Calculated properties

Crystal & Symmetry & System & Method & Remark & Result \\
\hline
clean Ir(111) single-crystal surface & - & ordered monolayer of C6H6O (R-OH → RO* + ½ H2, R = phenyl), surface density 4.49 molecules per nm², 2 in each cell & r2SCAN+rVV10 on rev-vdW-DF2 geometries & not checked against measurements & work function Φ of the uncoated substrate 5.64 eV \\
the reaction CH3OH* → CH3* + OH* on Si-terminated HfSi(210) (axes b < c < a) & - & - & rev-vdW-DF2 & - & C–O distance in the transition state, breaking bond 2.19 Å; imaginary frequency of the transition state (magnitude, rigid slab) 341 1/cm; Bader charge on the adsorbate in the transition state (net) -0.41 e; zero-point energy contribution to the forward activation barrier -0.19 eV \\
InAl3P4 & P-43m & Cr on Al's site, an ordered alloy & r2SCAN & - & m_loc(Cr), q = -1, PAW-sphere projection 3.20 μB; m_loc(Cr), q = -2, PAW-sphere projection 3.49 μB \\
amorphous In-Zn oxide (In:Zn = 1:2) & - & Zn atom (neighbours O at 1.94, 2.02 and 2.03 Å; H at 1.64 Å; nearest metal Zn at 2.62 Å; 1.64 Å from the defect) at an O vacancy with one H 3.9 Å away (charge -1; as H on metal; the missing O was bonded to 1 In and 3 Zn; the metals nearest to the vacant site are In at 1.7 Å, Zn at 1.8 Å, In at 2.4 Å, In at 2.5 Å and Zn at 3.2 Å) & LAK on r2SCAN geometries & such values missed their lab check; a learned potential made the glass; it may ionize in a larger cell; metals trap two of the electrons, and in HSE06 such forms are almost never as stable as charge +1; includes a lasting rearrangement of the glass & ⁶⁷Zn NMR quadrupolar coupling parameter C_Q -17.1 MHz; asymmetry parameter η of the electric field gradient tensor 0.88 \\
Al3Sc & Pm-3m & random substitution of aluminum by tungsten, concentration 16% on the aluminum sublattice, 12.0 per 100 sites overall & PBEsol & - & Fermi-level DOS per atom 0.47 states/(eV atom) \\
Y & P63/mmc & cleavage fracture on (11-20) planes, split where the atomic layer spacing is 1.84 Å & r2SCAN & a lower, probably false magnetic state was set aside & decohesion energy without relaxation at a separation of 1.05 Å beyond the equilibrium interplanar spacing 0.737 J/m²; decohesion energy without relaxation at a separation of 1.4 Å beyond the equilibrium interplanar spacing 1.045 J/m²; decohesion energy without relaxation at a separation of 1.9 Å beyond the equilibrium interplanar spacing 1.428 J/m²; decohesion energy without relaxation at a separation of 2.6 Å beyond the equilibrium interplanar spacing 1.811 J/m²; decohesion energy without relaxation at a separation of 3.6 Å beyond the equilibrium interplanar spacing 2.091 J/m²; decohesion energy for complete rigid separation 2.242 J/m² \\
antipolar orthorhombic (Pbca) ZrO2 & - & clamped to the polar phase's (011) plane at -3% biaxial strain, in its own lowest orientation & LDA & not checked against measurements & energy relative to the polar orthorhombic Pca2_1 film -15.0 meV per formula unit \\
interstitial H near the interface of HfO2/SiO2 on Si(110) & - & 3.4 Å into the Si from interface 1, the upper (110) face of Si against SiO2, bonded to 2 Si at charge +1, bonded to 1 Si at charge -1 & TASK & one site in one model; a metastable level in HSE06; its depth differs with its charge; the same calculation in HSE06 missed its lab check & Et − Ev (0/-1), Si 0.73 eV \\